r2SCAN+SOC predicts that CsRbZn2Bi2 (space group P4mm) has an E_form of -0.33 eV/atom.
PBEsol gives FeAsTe (space group P21/c) an E_form of -0.34 eV/atom.
BLYP gives TiCuGa2 (space group P4/mmm) an E_form of -0.24 eV/atom.
WC gives HfTaB4 (space group Pmmm) an E_form of -0.88 eV/atom.
PBEsol gives InGaNAs (space group Pm) an E_form of 0.04 eV/atom.
TM predicts that CuSnAsSb (space group R3m) has an E_form of 0.16 eV/atom.
BEEF-vdW gives ScAgSe2 (space group P-3m1) an E_form of -1.10 eV/atom.
HSE06 gives In2BiSbS4 (space group P2/m) an E_form of -0.28 eV/atom.
PBEsol gives In2SnSe4 (space group C2/m) an E_form of -0.46 eV/atom.
optPBE-vdW gives Ca2ScBiO6 (space group R-3) an E_form of -2.66 eV/atom.
r2SCAN predicts that BaBiBS4 (space group C2/m) has an E_form of -1.13 eV/atom.
PBEsol gives CuHg2GaSe3S (space group P1) an E_form of -0.35 eV/atom.
r2SCAN gives Nb4Ni4SiGe3 (space group I4mm) an E_form of -0.54 eV/atom.
vdW-DF-cx predicts that Cu3Ni3Sn2 (space group Fmmm) (remark: doubtful: it includes the strain energy of another functional's geometry) has an E_form of -0.12 eV/atom.
AM05 predicts that CaAu2P4 (space group I4/mmm) (remark: doubtful: it includes the strain energy of another functional's geometry) has an E_form of -0.22 eV/atom.
PBEsol predicts that Cs2MgZnAg2Se4 (space group C222) has an E_form of -0.83 eV/atom.